Calculated properties

crystal	case	functional	mean length of the bonds involved in the stretch [Å]	Cartesian harmonic force constant k coupling the two atoms along their bond [eV/Å²]	assigned motion's contribution to the vibrational band [%]
α-cristobalite SiO₂(101) with a single-silanol density of 4.9 nm⁻²	band of the Si-O stretch of OH bonded to Si (mixed with the motion of the slab's own bonds; bend of OH bonded to Si; the higher in wavenumber of 2 such; 8 modes per cell) at the reacting site before the step O-MoOCl3* + H → O-MoOCl2* + HCl (earlier: MoOCl4 binds at O-H and loses Cl as HCl), lateral cell size 1.6 nm²	r2SCAN+rVV10	1.624	27.2	52